First-principles data

## CoGa<sub>2</sub>Mg, (010) film, about 7 Å thick (on the ordered crystal's own axes), with Sn for the outermost Ga
HSE12s results
computed band gap: 0.00 eV

## Zr2Si [P-62m]
r2SCAN+SOC results
density of states within about 0.4 eV of the Fermi level: 0.687 states/eV per atom

## K4MnCl6 [Im-3m], I substituting for Cl, 1 in 18
GGA-PBEsol results
substitution energy: 0.83 eV

## cubic Cu<sub>2</sub>InMg (110) surface [Fm-3m], 11.1 Å film
r²SCAN results
surface energy: 0.96 J/m²

## IrAlO4 [Cmmm], (100) surface, 9.3 Å film
HSE results
density of states within about 0.2 eV of the Fermi level: 0.259 states/eV per atom

## triclinic Ag<sub>2</sub>AuIn<sub>2</sub>Sb<sub>2</sub> [P-1]
r²SCAN results
lattice constant a: 4.502 Å
lattice constant b: 6.827 Å
lattice constant c: 6.967 Å
density: 8.612 g/cm³
mean distance to the nearest neighbour: 2.771 Å
mean distance from Au to its 7 nearest neighbours: 2.848 Å

## orthorhombic Ag<sub>4</sub>MgNi<sub>2</sub>Pd<sub>2</sub> [Immm]
SevenNet-l3i5 (machine-learned potential) results
formation energy: 0.00 eV per atom

## LaYIr2P2O2 [P4mm], Se substituting for P (site 1 of 2), 1 in 8
r2SCAN+SOC results
density of states within about 0.4 eV of the Fermi level: 0.227 states/eV per atom

## O<sub>2</sub>Sb<sub>3</sub>Sr<sub>6</sub>, (101) film, about 15 Å thick (on the ordered crystal's own axes), with N for the outermost O
HSE results
work function: 3.54 eV

## CsF2 [I4/mmm], (001) surface, 17.8 Å film
vdW-DF3-opt1 results
remark: doubtful: it includes the strain energy of another functional's geometry
surface energy: 0.24 J/m²

## orthorhombic Au<sub>4</sub>Ge<sub>3</sub>MgSr<sub>2</sub> [C222], In-for-Ge substitution (4-fold site), 1 in 9
r2SCAN+D3(BJ) results
substitution energy: -0.20 eV

## Sn3Te [P4/mmm], Sb substituting for Sn (next to 4 Sn and 2 Te), 1 in 24
AM05 results
remark: doubtful: it includes the strain energy of another functional's geometry
substitution energy: 0.12 eV

## ordered Sc<sub>0.5</sub>Al<sub>0.5</sub>N, (001) film, about 8 Å thick ({100} on the underlying cubic axes), with Ga for the outermost Sc
GGA-PBEsol results
mean distance to the nearest neighbour: 1.970 Å
height between the outermost atoms: 5.952 Å
distance from a replaced site to the nearest atom of the rest of the film: 1.996 Å

## In4AlP4As [I-4m2]
GGA-PBEsol results
hole mass (harmonic mean over directions): 0.144 m_e
shear modulus (Hill average): 33.03 GPa
Young's modulus (Hill average): 85.31 GPa
elastic constant C11: 120.3 GPa
elastic constant C12: 31.72 GPa

## Ge2Si5C [P3m1]
GGA-PBEsol results
lattice constant a: 3.712 Å
lattice constant c: 12.31 Å

## monoclinic lanthanum indate [P2<sub>1</sub>/m], neutral vacant O site (site 1 of 3), 30-atom cell
HISS results
computed widest gap near the Fermi level: 2.927 eV
computed gap between filled and empty levels: 2.927 eV